Calculated properties

According to r²SCAN, the (110) surface plane of Tl4Cs9O3 (space group #197) (outermost layer Cs, subsurface Cs, O (out of CsO) and 2 Cs) has a work function of 1.9 eV.
At the r²SCAN level, the (001) surface plane of orthorhombic MoCaO3 (outermost layer 2 O, subsurface O) shows a work function of 3.3 eV.
At the r2SCAN+rVV10 level, the (0001) surface plane of PtSe (space group #166) (outermost layer Se, subsurface Pt) shows a work function of 5.2 eV.
At the r²SCAN level, the (011) surface plane of Zr3SiC (space group #63) (outermost layer 2 Zr, subsurface Zr) shows a work function of 3.6 eV.